Within Stillinger-Weber (force field), ZnHgSTe (R3m) is found to have a bulk modulus B of 65 GPa.
Within PET-MAD-S 1.6 (machine-learned potential), Sr₂Pd₄As₃Bi (P4̄m2) is found to have a bulk modulus B of 87 GPa.
Within PET-OMAD-S (machine-learned potential), In₆N₅As (P31m) is found to have a bulk modulus B of 112 GPa.
RbSbTe₂ (R3m) was studied in vdW-DF2, where its bulk modulus B equals 24 GPa.
Within PET-OMAD-S (machine-learned potential), InTlSe (C2/m) is found to have a bulk modulus B of 26 GPa.
Within MACE-MPA-0 (machine-learned potential), Nb8Si (I4/mmm) (remark: doubtful: the cell is unstable against strain in DFT) is found to have a bulk modulus B of 179 GPa.
Pd₃PtFe₄ (P4/mmm) was studied in EAM (force field), where its bulk modulus B equals 182 GPa.
PtNi2Si4 (R-3m) was studied in PBEsol, where its bulk modulus B equals 180 GPa.
Within PET-OMat-S (machine-learned potential), Ga₄ZnAu₃Sr₂ (P4̄m2) is found to have a bulk modulus B of 58 GPa.
MoHf₄N₃ (P6₃/mmc) was studied in MACE-MPA-0 (machine-learned potential), where its bulk modulus B equals 253 GPa.
Fe2Al (P-3m1) was studied in PET-OMat-S (machine-learned potential), where its bulk modulus B equals 132 GPa.
Within r²SCAN, Pt₂CaSrO₆ (C2/m) is found to have a bulk modulus B of 164 GPa.